Pt3PdZr6Ta6 in No. 146 by MACE-MPA-0 (machine-learned potential) → K0 175 GPa